First-principles data

tin ditelluride (space group R-3m)
functional: HSE12
density of states N(E) averaged over approximately E_F ± 0.2 eV: 0.354 states/eV per atom
average electron speed at the Fermi level: 5.560 10⁵ m/s

Co2PbGe2 (space group P-3m1)
functional: BLYP
density of states N(E) averaged over approximately E_F ± 0.2 eV: 0.874 states/eV per atom

CsRbWF6 (space group P3m1)
functional: r2SCAN+rVV10
density of states N(E) averaged over approximately E_F ± 0.2 eV: 1.556 states/eV per atom

NiAs-type AlAs (space group P63/mmc), -1.2% biaxial strain in the (0001) plane
functional: HSE06
density of states N(E) averaged over approximately E_F ± 0.2 eV: 0.159 states/eV per atom
average electron speed at the Fermi level: 6.885 10⁵ m/s
E_strain: 2.756 meV/atom
average in-plane stress (σ_xx + σ_yy)/2 (tensile > 0): -2.130 GPa

LiCu6Ge (space group P-6m2)
functional: HSE06
density of states N(E) averaged over approximately E_F ± 0.2 eV: 0.211 states/eV per atom

PdGa6La (space group P4/mmm)
functional: HISS
remark: doubtful
density of states N(E) averaged over approximately E_F ± 0.2 eV: 0.231 states/eV per atom

InRh2Cd (space group Fm-3m)
functional: HISS
density of states N(E) averaged over approximately E_F ± 0.2 eV: 0.271 states/eV per atom
average electron speed at the Fermi level: 8.253 10⁵ m/s

SnAu2Sb (space group R-3m), (11-20)-plane biaxial strain: -1.5%
functional: rMS-RPBEl
density of states N(E) averaged over approximately E_F ± 0.2 eV: 0.448 states/eV per atom
average electron speed at the Fermi level: 10.39 10⁵ m/s

MoWTaAs3 (space group R3)
functional: HISS+SOC
density of states N(E) averaged over approximately E_F ± 0.2 eV: 0.436 states/eV per atom

Ni7Ge (space group Fm-3m)
functional: WC
density of states N(E) averaged over approximately E_F ± 0.2 eV: 1.326 states/eV per atom
spin polarisation near the Fermi level: -61.57 %
maximum spin magnetic moment on a single atom: 0.536 μB

SnAg2Au (space group P4/mmm)
functional: PBEsol
density of states N(E) averaged over approximately E_F ± 0.2 eV: 0.302 states/eV per atom
average electron speed at the Fermi level: 11.15 10⁵ m/s
polycrystalline shear modulus in the Voigt-Reuss-Hill approximation: 23.19 GPa
VRH Young's modulus: 65.04 GPa
second-order elastic constant C11: 137.2 GPa
second-order elastic constant C12: 107.7 GPa

HfNiPtPd (space group Pmmm), on the lattice of HfRhPtPd
functional: LDA (VWN)
density of states N(E) averaged over approximately E_F ± 0.2 eV: 0.244 states/eV per atom
average electron speed at the Fermi level: 2.803 10⁵ m/s
maximum spin magnetic moment on a single atom: 0.000 μB